Simulation summary

Q: What does r²SCAN+rVV10 give for interstitial Al in rhombohedral Bi2Te3 (space group R-3m)?
A: The Bader charge of the Al atom (defect charge +3) is 2.02 e and the Bader charge of the Al atom (defect charge +1) is 1.76 e.

Q: What does rev-vdW-DF2 give for a (101)-oriented Rh2Si surface (space group #62) (outer planes as cut: Rh/Rh/Si/Rh at depths of 0.0/0.8/1.2/1.4 Å, axes: 5.5 × 3.9 × 7.4 Å) (remark: not checked against measurements)?
A: The surface energy (at mid-range chemical potentials) is 2.61 J/m2, the surface energy (Si-poor limit) is 2.50 J/m2 and the surface energy (Si-rich limit) is 2.71 J/m2.

Task: estimate the RPBE on r²SCAN+rVV10 geometries result for Sr adatom on a free-standing graphene sheet with a C monovacancy edged by 3 N dopants, one on each rim site (remark: not checked against measurements).
Answer: barrier to pass through the sheet from where it lands 6.26 eV

Task: estimate the PBE0-D3(BJ)//ωB97X-D3(BJ) result for the loss of Br⁻ from SiBrI3 on gas-phase electron attachment to leave neutral SiI3 (remark: not checked against measurements).
Answer: thermochemical threshold energy at 0 K 0.24 eV

Task: estimate the r²SCAN molecular dynamics result for a recoiling O atom in MgO (space group Fm-3m) (bonded to 6 Mg, 184-atom cell at 0 K, kicked along [0.59 -0.85 -1], 46° from pointing at a bonded neighbour, on a line that passes 0.8 Å from the Mg atom 3.5 Å ahead) (remark: this method missed its lab check in oxides; from the kinematics of one head-on collision with a free atom).
Answer: minimum H ion energy to give the threshold recoil (for any lasting damage) 153 eV, minimum He ion energy to give the threshold recoil (for any lasting damage) 53.4 eV, minimum B ion energy to give the threshold recoil (for any lasting damage) 35.5 eV, minimum F ion energy to give the threshold recoil (for any lasting damage) 34.5 eV, minimum Ar ion energy to give the threshold recoil (for any lasting damage) 41.9 eV and minimum As ion energy to give the threshold recoil (for any lasting damage) 59.0 eV

Task: estimate the DFT-r2SCAN result for an O atom (neighbours Ga at 1.83 Å (which has 4 O), Ga at 1.85 Å (4 O), Zn at 1.94 Å (5 O); 2.35 Å from the defect) at interstitial H (charge -1; as H on metal; nearest metals Zn at 1.6 Å, In at 2.1 Å, Ga at 2.4 Å, Ga at 3.1 Å and Ga at 3.2 Å) in amorphous In-Ga-Zn oxide (In:Ga:Zn = 1:3:2) (remark: not checked against measurements; a learned potential made the glass; usually not the lowest form at this charge; includes a lasting rearrangement of the glass; without the cell's charged background, about 0.2 eV higher per unit of positive charge; with the core hole its sign may differ).
Answer: initial-state O 1s binding-energy shift (relative to its element's mean in the defect-free film) -0.33 eV and initial-state O 1s binding-energy shift (relative to the same atom without the defect) -0.76 eV

Q: What does ωB97M(2)//PBE0-D3(BJ) give for the gas-phase reaction AlBr3 + HF → AlFBr2 + HBr?
A: The reaction enthalpy at 298 K is -21.5 kJ/mol.

Q: What does DFT-PBEsol give for Li4Ba3Bi4 (space group #71) (r2SCAN structure, axes a < b < c) (remark: without dispersion, so weakly bound layers or chains may lie too far apart)?
A: The ballistic conductance per area (across the (001) plane) is 0.0392 ×10¹⁵ S/m², the ballistic conductance per area (across the (100) plane) is 0.0915 ×10¹⁵ S/m², the ballistic conductance per area (across the (010) plane) is 0.127 ×10¹⁵ S/m², the ballistic conductance per area (across the (110) plane) is 0.111 ×10¹⁵ S/m², the ballistic conductance per area (across the (101) plane) is 0.0897 ×10¹⁵ S/m² and the ballistic conductance per area (across the (011) plane) is 0.120 ×10¹⁵ S/m².

Task: estimate the DFT-r2SCAN result for the hydrogen-carbon pair (H_i–C_Si) in Si (charge -1, C3v symmetry, atom: the defect's C, with 1 H and 3 Si as neighbours).
Answer: on-site force constant (stiffest axis, with all other atoms held) 25.8 eV/Å², on-site force constant (middle axis, with all other atoms held) 18.0 eV/Å² and on-site force constant (softest axis, with all other atoms held) 17.3 eV/Å²

Q: What does ωB97X-D3(BJ) give for gaseous GaI3⁺ (doublet, cation of: gallium triiodide)?
A: The shortest Ga-I distance (center to ligand) is 2.371 Å, the longest Ga-I distance (center to ligand) is 2.487 Å, the smallest I-Ga-I angle is 82 degrees and the largest I-Ga-I angle is 139 degrees.

Task: estimate the CCSD(T)//PBE0-D3(BJ) result for the gas-phase reaction NbMe5 → NbMe4 + Me (remark: not checked against measurements).
Answer: bond dissociation enthalpy at 298 K 198.4 kJ/mol

Q: What does transition-state theory on rev-vdW-DF2//r²SCAN+rVV10 give for the reaction N-H* + SiH(NMe2)3 → N-SiH(NMe2)2* + HNMe2 (SiH(NMe2)3 = tris(dimethylamino)silane) on a-Si3N4 with 4.3 NH2/nm² and 4.3 NH/nm² (1.16 nm² cell, gas at 10 Pa) (remark: this method missed its lab check on sticking probabilities; its edge-sharing tetrahedra may be unusually reactive; one patch of a glass that a learned potential made; the slab has a lower form)?
A: The log10 of the reverse rate constant in s⁻¹ (250 °C) is -0.6 and the log10 of the reaction probability per collision (250 °C) is -11.7.

Q: What does RPBE//rev-vdW-DF2 give for Ta(HN(CH3)2)(N(CH3)2)4(NH2) adsorbed on N-terminated ε-TaN(10-11) (remark: the same calculation in rev-vdW-DF2 missed its lab check)?
A: The formation energy (against Ta(s), CH4(g), NH3(g) and H2(g)) is 10.63 eV.

Q: What does LAK + Boltzmann transport with a constant mean free path give for Y2Pd2In (space group #127) (r2SCAN structure) (remark: the same calculation in r2SCAN missed its lab check)?
A: The apparent carrier density from the size of the mean Hall coefficient at 295 K is 5.13 ×10²² cm⁻³ and the Hall mobility at 295 K per nm of mean free path is 0.577 cm²/(V s).

Q: What does RPBE//rev-vdW-DF2 give for CH2CCH2 on Ni-terminated delta-Ni2Si(100) (axes b < a < c) (remark: the same calculation in rev-vdW-DF2 missed its lab check on binding energies)?
A: The harmonic free energy of adsorption at 10 Pa (200 °C) is 0.42 eV, the harmonic free energy of adsorption at 10 Pa (300 °C) is 0.68 eV and the harmonic free energy of adsorption at 10 Pa (400 °C) is 0.94 eV.

Task: estimate the LAK on r²SCAN geometries result for a Ga atom (bonded to 5 O; 2.41 Å from the defect) at interstitial H (charge -1; as a hydroxyl; nearest metals Ga at 2.4 Å, Ga at 2.7 Å, In at 2.7 Å, Ga at 2.8 Å and Ga at 3.1 Å) in a-InGaZnO (In:Ga:Zn = 2:1:1) (remark: such values missed their lab check; a learned potential made the glass; the structure isn't a minimum in HSE06; it may ionize in a larger cell; metals trap two of the electrons, and in HSE06 such forms are almost never as stable as charge +1).
Answer: quadrupole coupling C_Q of ⁷¹Ga -6.7 MHz